Simulation summary

compound	space group	system	functional	remark	summed spin population Σρ(F) [electrons]	summed spin population Σρ(Ga) [electrons]	summed spin population Σρ(N) [electrons]	summed spin population Σρ(Sc) [electrons]
wurtzite GaN	P63mc	Sc on Ga's site next to interstitial F, charge 0, spin 1/2, about Cs symmetry	r2SCAN on HSE06 geometries	this charge is never the stable one	0.08	-0.01	0.94	0.00